Simulation summary

| Formula | Space group | Theory | Remark | Energy of mixing from ScMn3Rh3P4 and LaMn3Rh3P4 in the P-6m2 structure [meV/atom] |
|---|---|---|---|---|
| LaScMn6Rh6P8 | P-6m2 | r²SCAN | doubtful: it includes the strain energy of another functional's geometry | 3.842 |